Simulation summary

ScMnPt2 (P4/mmm); MACE-MPA-0 (machine-learned potential); V/N: 16 Å³/atom